Simulation summary

DD-RSH-CAM predicts that substitutional W on the Ga site in GaP has a zero-phonon line for electron capture in charge state +1 of 1.18 eV, a structural relaxation energy after a defect of charge +1 captures an electron of 0.12 eV, an emission peak energy for radiative electron capture in charge state +1 of 1.06 eV and a photoluminescence linewidth at 300 K for recombination of a conduction-band electron with the defect in charge state +1 of 0.18 eV. hybrid DFT (HSE06) gives Be on Sc's site in ScAl7N8 (space group Cm) (an ordered alloy) (remark: not checked against measurements) a zero-phonon line for electron capture in charge state 0 of 4.12 eV, a structural relaxation energy after a defect of charge 0 captures an electron of 1.24 eV, a ⟨ħω⟩ (e⁻ capture, initial q = 0) of 65 meV, a lower-bound Huang-Rhys factor for capture of an electron by the defect with charge 0 of 19.2, a classical NMP barrier (e⁻ capture, initial charge state 0) of 1.68 eV and an emission peak energy for radiative electron capture in charge state 0 of 2.88 eV. r²SCAN with HSE06 band edges + a polaron self-interaction correction gives substitutional Ba on the In site in cubic In2O3 (8a site, CN = 6 (O), d_avg = 2.18 Å) (remark: this method missed its lab check on levels) a zero-phonon line for electron capture in charge state 0 of 1.57 eV, a structural relaxation energy after a defect of charge 0 captures an electron of 0.82 eV, a ⟨ħω⟩ (e⁻ capture, initial q = 0) of 51 meV, a lower-bound Huang-Rhys factor for capture of an electron by the defect with charge 0 of 16.2, a classical NMP barrier (e⁻ capture, initial charge state 0) of 0.17 eV and a photoluminescence linewidth at 300 K for recombination of a conduction-band electron with the defect in charge state 0 of 0.55 eV. hybrid DFT (HSE06) gives Sn on S's site in 2H-WS2 (space group P63/mmc) a zero-phonon line for electron capture in charge state 0 of 0.96 eV, a structural relaxation energy after a defect of charge 0 captures an electron of 0.15 eV, a ⟨ħω⟩ (e⁻ capture, initial q = 0) of 21 meV, a lower-bound Huang-Rhys factor for capture of an electron by the defect with charge 0 of 7.1, a classical NMP barrier (e⁻ capture, initial charge state 0) of 1.07 eV and an emission peak energy for radiative electron capture in charge state 0 of 0.80 eV. r²SCAN with HSE06 band edges predicts that substitutional Re on the Zr site in m-ZrO2 has a ZPL for capture of a valence-band hole (initial charge state 0) of 3.05 eV, a relaxation energy for hole capture in charge state 0 of 1.26 eV, a mean energy of the phonons coupled to hole capture by a centre of charge 0 of 52 meV, a lower-bound estimate of the Huang–Rhys parameter S for hole trapping in charge state 0 of 24.3, a classical barrier for nonradiative hole capture in charge state 0 of 0.63 eV and a PL band width W(300 K) for hole capture by the 0 state of 0.69 eV. r²SCAN with HSE06 band edges gives substitutional Bi on the C site in 4H-SiC (at the 2b Wyckoff position with 4 Si nearest neighbours, average distance 1.88 Å) (remark: this method missed its lab check on levels) a zero-phonon line for electron capture in charge state +2 of 2.79 eV, a structural relaxation energy after a defect of charge +2 captures an electron of 0.26 eV, a ⟨ħω⟩ (e⁻ capture, initial q = +2) of 86 meV, a lower-bound Huang-Rhys factor for capture of an electron by the defect with charge +2 of 3.0, a classical NMP barrier (e⁻ capture, initial charge state +2) of 6.09 eV and a photoluminescence linewidth at 300 K for recombination of a conduction-band electron with the defect in charge state +2 of 0.37 eV. hybrid DFT (HSE06) gives substitutional C on the N site in monoclinic Al7GaN8 (space group Cm) (ordered alloy, 2a site coordinated by 3 Al and 1 Ga at an average distance of 1.91 Å) (remark: not checked against measurements) a zero-phonon line for electron capture in charge state 0 of 3.70 eV, a structural relaxation energy after a defect of charge 0 captures an electron of 0.73 eV, a ⟨ħω⟩ (e⁻ capture, initial q = 0) of 73 meV, a lower-bound Huang-Rhys factor for capture of an electron by the defect with charge 0 of 9.9, a classical NMP barrier (e⁻ capture, initial charge state 0) of 3.04 eV and an emission peak energy for radiative electron capture in charge state 0 of 2.97 eV. DD-RSH-CAM gives Co at an interstitial site in monoclinic Al7InN8 (space group Cm) (ordered alloy) (remark: a lower state may be missing; this method missed its lab check on levels) a ZPL for capture of a valence-band hole (initial charge state +1) of 2.73 eV, a relaxation energy for hole capture in charge state +1 of 0.64 eV, a vertical emission energy for radiative hole capture by the +1 state of 2.09 eV and a PL band width W(300 K) for hole capture by the +1 state of 0.60 eV. DD-RSH-CAM predicts that substitutional Mo on the Ga site in GaN has a zero-phonon line for electron capture in charge state +2 of 2.12 eV, a structural relaxation energy after a defect of charge +2 captures an electron of 0.65 eV, a ⟨ħω⟩ (e⁻ capture, initial q = +2) of 89 meV, a lower-bound Huang-Rhys factor for capture of an electron by the defect with charge +2 of 7.3, a classical NMP barrier (e⁻ capture, initial charge state +2) of 0.84 eV and an emission peak energy for radiative electron capture in charge state +2 of 1.47 eV. DD-RSH-CAM predicts that substitutional As on the B site in c-BN has a ZPL for capture of a valence-band hole (initial charge state +1) of 4.52 eV, a relaxation energy for hole capture in charge state +1 of 1.45 eV, a mean energy of the phonons coupled to hole capture by a centre of charge +1 of 98 meV, a lower-bound estimate of the Huang–Rhys parameter S for hole trapping in charge state +1 of 14.9, a classical barrier for nonradiative hole capture in charge state +1 of 1.61 eV and a vertical emission energy for radiative hole capture by the +1 state of 3.06 eV. DD-RSH-CAM predicts that Mg at an interstitial site in monoclinic ZrHfO4 (space group P21) (ordered alloy) (remark: a lower state may be missing; this method missed its lab check on levels) has a ZPL for capture of a valence-band hole (initial charge state +1) of 5.48 eV, a relaxation energy for hole capture in charge state +1 of 1.05 eV, a vertical emission energy for radiative hole capture by the +1 state of 4.43 eV and a PL band width W(300 K) for hole capture by the +1 state of 0.66 eV. r²SCAN with HSE06 band edges predicts that Pt at an interstitial site in beta-Si3N4 (space group P63/m) (remark: a lower state may be missing) has a zero-phonon line for electron capture in charge state +1 of 3.88 eV, a structural relaxation energy after a defect of charge +1 captures an electron of 1.40 eV, a ⟨ħω⟩ (e⁻ capture, initial q = +1) of 53 meV, a classical NMP barrier (e⁻ capture, initial charge state +1) of 1.10 eV and a photoluminescence linewidth at 300 K for recombination of a conduction-band electron with the defect in charge state +1 of 0.73 eV.